DFT results

a rearranged form of fluorinated hexagonal La2O3(0001), with F, after adsorbing 1.7 HF per nm², 1.20 nm² cell
functional: r²SCAN+rVV10
remark: a rebuilt layer, which a real surface needn't reach
mean Bader charge before the modification (lifted surface O bonded to 1 H of the added atoms): -1.37 e
mean Bader charge after the modification (lifted surface O bonded to 1 H of the added atoms): -1.29 e
mean length of the intact back bonds to La before the modification (lifted surface O bonded to 1 H of the added atoms): 2.379 Å
mean length of the intact back bonds to La after the modification (lifted surface O bonded to 1 H of the added atoms): 2.462 Å

reconstructed clean C54-TiSi₂(001) after adsorption of 7.7 Cl per nm², in-plane supercell area: 1.57 nm2
functional: r²SCAN+rVV10
remark: a rebuilt layer, which a real surface needn't reach
mean Bader charge before the modification (lifted surface Ti bonded to 4 Cl of the added atoms): 1.20 e
mean Bader charge after the modification (lifted surface Ti bonded to 4 Cl of the added atoms): 1.63 e
mean length of the intact back bonds to Si before the modification (lifted surface Ti bonded to 4 Cl of the added atoms): 2.628 Å
mean length of the intact back bonds to Si after the modification (lifted surface Ti bonded to 4 Cl of the added atoms): 2.537 Å